Calculated properties

[r²SCAN+rVV10//rev-vdW-DF2] SiH2F2 adsorbate on Mo5Si3(110), Si-terminated (remark: the same calculation in rev-vdW-DF2 missed its lab check): adsorption energy (negative if bound) = -1.39 eV, formation energy (against HF(g), SiH4(g) and H2(g)) = -3.99 eV
[RPBE//rev-vdW-DF2] Ir(C5H7O2)3 adsorbed on H-modified Ir(211) (5.5 H adatoms per nm²), 1.82 nm² cell, acac: acetylacetonate (remark: the same calculation in rev-vdW-DF2 missed its lab check on clean surfaces): adsorption energy (negative if bound) = 1.12 eV, change in adsorption energy from the clean surface (positive if weaker) = 1.46 eV
[rev-vdW-DF2] SiCl2F2/HfSi(210) (Si termination, lattice parameters b < c < a) (remark: this method missed its lab check): adsorption energy (negative if bound) = -0.55 eV, formation energy (against HF(g), SiH4(g), HCl(g) and H2(g)) = -4.68 eV
[rev-vdW-DF2] Mo(acac)3 adsorbed on Mo(110) precovered with 8.0 CO per nm², 1.75 nm² cell, acac: acetylacetonate (remark: this method missed its lab check on clean surfaces): adsorption energy (negative if bound) = -3.19 eV, change in adsorption energy from the clean surface (positive if weaker) = 3.65 eV
[r²SCAN+rVV10//rev-vdW-DF2] SiHCl3 adsorbed on Si-terminated tetragonal WSi2(112) precovered with 14.5 F per nm², 1.24 nm² cell (remark: the same calculation in rev-vdW-DF2 missed its lab check on clean surfaces; the surface itself rearranges; the layer rearranges into a lower form than its reference; the layer has a lower arrangement that the search missed; may include a further rebuilding of the surface): adsorption energy (negative if bound) = -0.44 eV, change in adsorption energy from the clean surface (positive if weaker) = -0.02 eV
[RPBE//rev-vdW-DF2] Ni(Me-amd)2 adsorbed on Al/Ni-terminated NiAl(110) precovered with 4.9 CN per nm², 1.64 nm² cell, Me-amd: N,N'-dimethylacetamidinate (remark: the same calculation in rev-vdW-DF2 missed its lab check on clean surfaces): adsorption energy (negative if bound) = -0.74 eV, change in adsorption energy from the clean surface (positive if weaker) = 0.24 eV
[RPBE//rev-vdW-DF2] SiHCl3 adsorbed on the Si-terminated TaSi2(10-12) surface pre-covered by 7.9 Br nm⁻², 1.53 nm² surface supercell (remark: the same calculation in rev-vdW-DF2 missed its lab check on clean surfaces; the surface itself rearranges; the layer has a lower arrangement that the search missed; may include a further rebuilding of the surface): adsorption energy (negative if bound) = 0.18 eV
[rev-vdW-DF2//r²SCAN+rVV10] SiHCl3 adsorbed on a free monolayer of WS2, coverage 0.72 per nm², intact (remark: not checked against measurements): adsorption energy (negative if bound) = -0.36 eV
[ωB97M-V//r²SCAN+rVV10] acetic acid adsorbed on hydroxylated tetragonal SrTiO3(001), SrO-ended, with 3.3 OH that bridge two Sr and 3.3 lattice OH per nm², intact molecule, surface coverage 0.83 nm^-2 (remark: not checked against measurements; the real surface's reconstruction is left out; the surface is metastable, as it has a lower form; at best metastable, as a reacted form is lower in r2SCAN+rVV10; a bond of the surface opens): adsorption energy (negative if bound) = -1.38 eV
[RPBE//rev-vdW-DF2] Ru(C6H6)(chd) adsorbed on Ru(10-15) precovered with 11.8 H per nm², 1.69 nm² cell, chd: 1,3-cyclohexadiene (remark: the same calculation in rev-vdW-DF2 missed its lab check on clean surfaces; an adsorbate's ring lies on the surface, and has nearly left its metal): adsorption energy (negative if bound) = 0.30 eV
[rev-vdW-DF2] CH3 adsorbed on the Si-terminated NbSi2(10-12) surface pre-covered by 5.2 I nm⁻², 1.53 nm² surface supercell (remark: this method missed its lab check on clean surfaces): adsorption energy (negative if bound) = -2.58 eV, change in adsorption energy from the clean surface (positive if weaker) = -0.03 eV
[optB88-vdW//rev-vdW-DF2] AlClF2 adsorbed on Al/Ru-terminated RuAl(110) (remark: the same calculation in rev-vdW-DF2 missed its lab check; some starts fell apart, so it may be short-lived): adsorption energy (negative if bound) = -2.03 eV, formation energy (against Al(s), HCl(g), HF(g) and H2(g)) = -5.84 eV
[RPBE//rev-vdW-DF2] adsorbed SiH2Cl2 on NiSi(111) (mixed Ni/Si termination, Ni precoverage 7.8 nm⁻²), 1.16 nm² surface supercell (remark: the same calculation in rev-vdW-DF2 missed its lab check on clean surfaces; a pose with a barely broken bond is lower; an adsorbed state may be short-lived; it may split as it lands): adsorption energy (negative if bound) = -0.92 eV
[RPBE//rev-vdW-DF2] IrCl(CO)3 on Si-terminated IrSi(011) (cell axes b < a < c) pre-covered with 7.6 I/nm², 1.57 nm² surface supercell (remark: the same calculation in rev-vdW-DF2 missed its lab check on clean surfaces): adsorption energy (negative if bound) = 0.30 eV
[rev-vdW-DF2] Co(CO)3(NO) adsorbed on the CH3-precovered (4.4 nm⁻²), Al/Co-terminated CoAl(110) surface, 0.91 nm² surface supercell (remark: this method missed its lab check on clean surfaces; the layer rearranges into a higher form than its reference, and a lower one may exist): adsorption energy (negative if bound) = -2.40 eV
[HSE06-D3//r²SCAN+rVV10] Ta(NMe2)5 adsorbed on bare wurtzite ZnO(10-10), intact molecule, surface coverage 0.54 nm^-2 (remark: not checked against measurements): adsorption energy (negative if bound) = -2.41 eV